{"compound": "RhPSe", "space_group": "P213, no. 198", "method": "r²SCAN", "energy at which optical absorption first reaches 10 per micrometre [eV]": 1.883, "reflectance (589 nm) [%]": 53.50, "real refractive index (589 nm)": 5.960, "589 nm extinction coefficient": 1.682, "real refractive index (193 nm)": 1.399, "193 nm extinction coefficient": 2.330}
{"compound": "Pd3Ti3GeSi2", "space_group": "Imm2, no. 44", "method": "PBEsol", "energy at which optical absorption first reaches 10 per micrometre [eV]": 1.533, "reflectance (589 nm) [%]": 63.97, "real refractive index (589 nm)": 4.761, "589 nm extinction coefficient": 4.434, "real refractive index (193 nm)": 1.141, "193 nm extinction coefficient": 2.646}